Simulation summary

Within transition-state theory on rev-vdW-DF2//r²SCAN+rVV10, the reaction [C4H7O]* + HfCl4 → Cl* + [C4H7O]HfCl3* at a full inhibitor layer of butanal (bound by butanal → C4H7O* + ½ H2; 5.6 per nm²) on bare TiN(100) surface (1.78 nm² cell, gas at 10 Pa) (remark: not checked against measurements; from a constrained structure, not a true saddle; in the adsorbed product the ligand only bridges to the surface; its electronic state is in doubt; the product can fall back, so it assumes a further step that takes 1 s; with estimated vibrations) is found to have a log₁₀ of the net reaction rate per surface site (s⁻¹) at 150 °C, side reactions ignored of -18.1, a log₁₀ of the net reaction rate per surface site (s⁻¹) at 250 °C, side reactions ignored of -17.1 and a log₁₀ of the net reaction rate per surface site (s⁻¹) at 350 °C, side reactions ignored of -16.5.
Within transition-state theory on r²SCAN+rVV10, the reaction O-H* + Ru(EtCp)2 → O-Ru(EtCp)* + EtCpH (Ru(EtCp)2 = bis(ethylcyclopentadienyl)ruthenium) at a full inhibitor layer of benzoic acid (bound by PhCOOH + OH* → C7H5O2* + H2O; 0.7 per nm²) on methylated amorphous SiO$_2$ with 2.8 Si-CH$_3$/nm² and 1.4 OH/nm² (model of SiOCH) (1.45 nm² cell, gas at 10 Pa) (remark: not checked against measurements; an unconfirmed saddle; one patch of a glass that a learned potential made; the separated products may be too high; the slab may have a lower form; with estimated vibrations) is found to have a log₁₀ of the net reaction rate per surface site (s⁻¹) at 150 °C, side reactions ignored of -24.2, a log₁₀ of the net reaction rate per surface site (s⁻¹) at 250 °C, side reactions ignored of -18.7 and a log₁₀ of the net reaction rate per surface site (s⁻¹) at 350 °C, side reactions ignored of -15.1.
The reaction Ru(EtCp)2 → C14H17Ru* + H* (by C-H scission; Ru(EtCp)2 = bis(ethylcyclopentadienyl)ruthenium) at a full inhibitor layer of ethanol (bound by EtOH → C2H5O* + ½ H2; 5.4 per nm²), less one molecule per cell, on bare Co(0001) (1.47 nm² cell, gas at 10 Pa) was studied in transition-state theory on r²SCAN+rVV10 (remark: not checked against measurements; an unconfirmed saddle; assumes that the H is carried off; the reference layer relaxed to a lower form; with estimated vibrations), where its log₁₀ of the net reaction rate per surface site (s⁻¹) at 150 °C, side reactions ignored equals -10.3, its log₁₀ of the net reaction rate per surface site (s⁻¹) at 250 °C, side reactions ignored equals -8.6 and its log₁₀ of the net reaction rate per surface site (s⁻¹) at 350 °C, side reactions ignored equals -7.4.
The reaction [C2H2N3]H* + HfCl4 → [C2H2N3]HfCl3* + HCl at a full inhibitor layer of 1,2,4-triazole (bound by triazole → C2H3N3*; 3.8 per nm²) on pristine Ru(0001) (1.57 nm² cell, gas at 10 Pa) was studied in transition-state theory on optB88-vdW//r²SCAN+rVV10 (remark: not checked against measurements; from a constrained structure, not a true saddle; the true top may be higher; with estimated vibrations), where its log₁₀ of the net reaction rate per surface site (s⁻¹) at 150 °C, side reactions ignored equals -6.5, its log₁₀ of the net reaction rate per surface site (s⁻¹) at 250 °C, side reactions ignored equals -2.7 and its log₁₀ of the net reaction rate per surface site (s⁻¹) at 350 °C, side reactions ignored equals -0.2.
The reaction N-H* + Hf(NMe2)4 → N-Hf(NMe2)3* + HNMe2 (Hf(NMe2)4 = tetrakis(dimethylamido)hafnium) at a full inhibitor layer of acetylacetone (enol) (bound by Hacac + NH2* → C5H7O2* + NH3; 3.4 per nm²), less one molecule per cell, on amorphous Si3N4 with 4.3 NH2 and 4.3 NH per nm² (1.16 nm² cell, gas at 10 Pa) was studied in transition-state theory on r²SCAN+rVV10 (remark: not checked against measurements; its edge-sharing tetrahedra may be unusually reactive; one patch of a glass that a learned potential made; the slab has a lower form; with estimated vibrations), where its log₁₀ of the net reaction rate per surface site (s⁻¹) at 150 °C, side reactions ignored equals -20.5, its log₁₀ of the net reaction rate per surface site (s⁻¹) at 250 °C, side reactions ignored equals -17.8 and its log₁₀ of the net reaction rate per surface site (s⁻¹) at 350 °C, side reactions ignored equals -16.0.
Within transition-state theory on ωB97M-V//r²SCAN+rVV10, the reaction SiMe2(NMe2)2 → SiMe2(NMe2)* + NMe2* (SiMe2(NMe2)2 = bis(dimethylamino)dimethylsilane) on a-Ta$_2$O$_5$ with a surface OH coverage of 4.7 per nm² (1.27 nm² cell, gas at 10 Pa) (remark: r2SCAN+rVV10 missed its lab check on sticking probabilities; one patch of a glass that a learned potential made; the product can fall back, so it assumes a further step that takes 1 s; the slab has a lower form; with estimated vibrations) is found to have a log₁₀ of the net reaction rate per surface site (s⁻¹) at 150 °C, side reactions ignored of 2.0, a log₁₀ of the net reaction rate per surface site (s⁻¹) at 250 °C, side reactions ignored of -0.8, a log₁₀ of the net reaction rate per surface site (s⁻¹) at 350 °C, side reactions ignored of -3.1 and a log₁₀ of the net reaction rate per surface site (s⁻¹) at 450 °C, side reactions ignored of -4.7.
Within transition-state theory on optB88-vdW//r²SCAN+rVV10, the reaction [C2H5O]* + Mo(PhEt)2 → [C2H5O]Mo(PhEt)* + PhEt (Mo(PhEt)2 = bis(ethylbenzene)molybdenum) at a full inhibitor layer of ethanol (bound by EtOH → C2H5O* + ½ H2; 6.7 per nm²) on pristine W(110) (1.48 nm² cell, gas at 10 Pa) (remark: not checked against measurements; from a constrained structure, not a true saddle; its electronic state is in doubt; the final products' energy is unknown; with estimated vibrations) is found to have a log₁₀ of the net reaction rate per surface site (s⁻¹) at 150 °C, side reactions ignored of -59.5, a log₁₀ of the net reaction rate per surface site (s⁻¹) at 250 °C, side reactions ignored of -48.7 and a log₁₀ of the net reaction rate per surface site (s⁻¹) at 350 °C, side reactions ignored of -41.3.
The reaction Mo(CO)6 → Mo(CO)5* + CO at a full inhibitor layer of butylamine (bound by BuNH2 + OH* → C4H10N* + H2O; 3.6 per nm²) on amorphous Al2O3 with 7.2 OH per nm² (1.11 nm² cell, gas at 10 Pa) was studied in transition-state theory on rev-vdW-DF2//r²SCAN+rVV10 (remark: not checked against measurements; an unconfirmed saddle; one patch of a glass that a learned potential made; the separated products may be too high; the slab has a lower form; with estimated vibrations), where its log₁₀ of the net reaction rate per surface site (s⁻¹) at 150 °C, side reactions ignored equals -14.2, its log₁₀ of the net reaction rate per surface site (s⁻¹) at 250 °C, side reactions ignored equals -11.8 and its log₁₀ of the net reaction rate per surface site (s⁻¹) at 350 °C, side reactions ignored equals -10.1.
Within transition-state theory on ωB97M-V//r²SCAN+rVV10, the reaction O-H* + Hf(MeCp)2Me(OMe) → O-Hf(MeCp)2(OMe)* + CH4 (Hf(MeCp)2Me(OMe) = methoxo(methyl)bis(methylcyclopentadienyl)hafnium) at a full inhibitor layer of (dimethylamino)trimethylsilane (bound by SiMe3(NMe2) + H* → SiC3H9* + C2H7N; 2.5 per nm²), less one molecule per cell, on a-HfO$_2$ with a surface OH coverage of 6.7 per nm² (1.19 nm² cell, gas at 10 Pa) (remark: not checked against measurements; a spectator ligand has slipped on or left its metal; an unconfirmed saddle; one patch of a glass that a learned potential made; the separated products may be too high; with estimated vibrations) is found to have a log₁₀ of the net reaction rate per surface site (s⁻¹) at 150 °C, side reactions ignored of -9.6, a log₁₀ of the net reaction rate per surface site (s⁻¹) at 250 °C, side reactions ignored of -8.4 and a log₁₀ of the net reaction rate per surface site (s⁻¹) at 350 °C, side reactions ignored of -7.7.